Computed values

With HSE06+SOC, we obtain for p-type transport in tetragonal SnZn2GeAs4 in I-4 a (S²σ/τ)_max at T = 300 K subject to abs(S) ≥ 100 μV/K of 5.8 ×10¹⁰ W/(m K² s) and a (S²σ/τ)_max at T = 600 K subject to abs(S) ≥ 100 μV/K of 26 ×10¹⁰ W/(m K² s). Calculations on monoclinic Al2GaTe3 in C2/m with r2SCAN+SOC yield a ratio of electrical conductivity to relaxation time at 900 K without doping of 0.00060 ×10¹⁸ per Ω m s. Calculations on holes in MoO3 in Pna21 with HSE06+SOC yield a Seebeck coefficient (1e+18 cm⁻³ doping, 600 K) of 842 μV/K, a Seebeck coefficient (1e+19 cm⁻³ doping, 600 K) of 644 μV/K, a Seebeck coefficient (1e+20 cm⁻³ doping, 600 K) of 446 μV/K and a Seebeck coefficient (1e+21 cm⁻³ doping, 600 K) of 248 μV/K. With DFT-r2SCAN, we obtain for M'-fergusonite TaEuO4 (at T = 600 K) a lattice thermal conductivity κL of an individual 100 nm crystallite along the a axis of 3.2 W/(m·K), an intragrain lattice thermal conductivity along b for a grain size of 100 nm of 2.4 W/(m·K) and a single-grain lattice thermal conductivity κl (c axis, 100 nm grain) of 3.4 W/(m·K). Calculations on orthorhombic ZnSr2AsP in Cmc21 with r2SCAN+rVV10 and r2SCAN yield a maximum thickness-shear electromechanical coupling coefficient k² of 38.1 %, a maximum e31,f of a clamped film of 2.14 C/m2 and a maximum thin-film energy harvesting figure of merit of 25.4 GPa. Calculations on orthorhombic Tm2BaO4 in Pnma (at T = 300 K) with DFT-r2SCAN yield a median speed of heat-carrying phonons along the lowest-κ direction of 2.1 km s⁻¹ and a median lifetime of the phonons responsible for heat conduction along the hardest heat-flow direction of 27 ps. Calculations on BiGa3(BO3)4 in R32 (at 600 K) with DFT-r2SCAN yield a median phonon MFP for thermal transport of 7.3 nm, a median phonon group velocity (heat-carrying modes) of 2.5 km s⁻¹ and a median τ of heat-carrying phonons of 3.6 ps. With HSE06+SOC, we obtain for p-type transport in orthorhombic CuYBaTe2S in Cmcm a Seebeck coefficient (1e+18 cm⁻³ doping, 300 K) of 406 μV/K, a Seebeck coefficient (1e+19 cm⁻³ doping, 300 K) of 223 μV/K, a Seebeck coefficient (1e+20 cm⁻³ doping, 300 K) of 111 μV/K and a Seebeck coefficient (1e+21 cm⁻³ doping, 300 K) of 27 μV/K.